Calculated properties

DFT-PBEsol run on TiWSi (No. 156) finished: cell volume per atom = 15.6 Å3/atom
PBE+D3(BJ) run on Ca2Hg3Sn (R-3m) finished: E_form = -0.41 eV atom⁻¹